First-principles data

## EtNH2 adsorbed on bare W(110), intact molecule, surface coverage 0.88 nm^-2
r2SCAN+rVV10 results
shortest interfacial N-W bond, adsorbate N to substrate W: 2.27 Å
largest C-N bond length change, adsorbed minus free molecule: 0.021 Å